{"formula": "hexagonal MnSb (11-20) surface", "case": "d_slab = 4.1 Å", "xc": "SevenNet-0 (machine-learned potential)", "surface energy per unit area [J m⁻²]": 0.67}
{"formula": "pyrite IrO2", "xc": "DFT-r2SCAN", "D(E) averaged from about 0.4 eV below to about 0.4 eV above EF [states/eV per atom]": 0.616}
{"formula": "Ru-Pt-Ni-Al compound Ru2Pt2NiAl5", "sg": "P4mm", "xc": "DFT-PBEsol", "D(E) averaged from about 0.2 eV below to about 0.2 eV above EF [states/eV per atom]": 0.407}
{"formula": "hexagonal GaN (10-10) surface", "case": "d_slab = 5.6 Å", "xc": "HSE06@PBE", "VBM depth below vacuum [eV]": 6.58, "observed": "GaN (P63mc): ionisation energy = 7.5 eV (p-type; sum of electron affinity and band gap)"}
{"formula": "rutile-type ZrO2", "sg": "P42/mnm", "case": "(100) surface, 12.3 Å film", "xc": "DFT-PBEsol", "surface energy per unit area [J m⁻²]": 1.28, "observed": "ZrO2 (monoclinic, P21/c): mean surface energy = 1.9 J/m² (surface enthalpy, derived from experimental data)"}
{"formula": "GdCo5", "sg": "P6/mmm", "xc": "MACE-MPA-0 (machine-learned potential)", "remark": "not the ground state", "E_f [eV atom⁻¹]": -0.09}
{"formula": "niobium molybdenum tungsten selenide NbMo2WSe8", "sg": "Pmm2", "xc": "PBE+D3(BJ)", "mean atomic volume [Å3/atom]": 20.0}
{"formula": "TaSiC2", "sg": "P3m1", "xc": "DFT-PBEsol", "D(E) averaged from about 0.4 eV below to about 0.4 eV above EF [states/eV per atom]": 0.256}
{"formula": "Al5PSb3As", "sg": "Cm", "xc": "PET-OMat-S (machine-learned potential)", "Voigt–Reuss–Hill shear modulus [GPa]": 33.09, "Young's modulus (Voigt–Reuss–Hill average) [GPa]": 83.21, "ω_max(Γ) of the simulation cell [1/cm]": 401.4, "Al5PAs4–Al5PSb4 mixing energy (Imm2 endmembers as reference) [meV/atom]": 9.829, "polycrystalline Poisson's ratio ν (Hill average)": 0.257, "theoretical Vickers hardness (Hv, empirical model) [GPa]": 4.997}
{"formula": "rock-salt MgSe (001) surface", "case": "d_slab = 5.4 Å", "xc": "PET-MAD-S 1.6 (machine-learned potential)", "surface energy per unit area [J m⁻²]": 0.37}
{"formula": "ruthenium arsenide RuAs4", "sg": "P2_1/c", "case": "(010) facet, d_slab = 10.2 Å", "xc": "DFT-PBEsol", "remark": "doubtful: the gap is so narrow that the bands may be crossed or inverted", "computed minimum direct band gap [eV]": 0.188}
{"formula": "indium gallium aluminum nitride In2GaAl3N6", "sg": "P31m", "case": "(10-10) facet, d_slab = 4.9 Å", "xc": "MACE-MPA-0+D3(BJ) (machine-learned potential)", "surface energy per unit area [J m⁻²]": 2.00}
{"formula": "strontium calcium copper oxide SrCa2Cu3O6", "sg": "P2/m", "case": "Cl dopant on an O site (site 1 of 2), 1 out of 12", "xc": "DFT-PBE", "a [Å]": 5.634, "unit-cell parameter b [Å]": 3.337, "unit-cell parameter c [Å]": 8.970, "average distance from the dopant site to its 2 nearest neighbors [Å]": 2.215, "atomic volume change ΔΩ/Ω0 [%]": 5.773}
{"formula": "ordered Ge1.5Si1.5N4", "sg": "Pm", "case": "neutral N-site vacancy (site 6 of 8), supercell size: 28 atoms", "xc": "DFT-PBE", "remark": "doubtful", "total magnetization of the cell [μ_B]": 0.167, "maximum site-projected spin moment [μ_B]": 0.015}
{"formula": "Sc2MnSe4", "sg": "Fd-3m", "xc": "DFT-PBE", "a [Å]": 11.15, "observed": "a = 11.11 Å (spinel)"}
{"formula": "Fe-Co compound Fe2Co3", "sg": "I4/mmm", "case": "(001) facet, d_slab = 7.1 Å", "xc": "DFT-PBE", "average nearest-neighbor distance [Å]": 2.398, "slab thickness between the outermost nuclei [Å]": 5.465, "min. internuclear distance [Å]": 2.379}